Task: estimate the r2SCAN result for the point defect Sc_In in bixbyite indium sesquioxide (+2 charge state, on the C2 indium site).
Answer: displacement of Sc from the lattice site 0.22 Å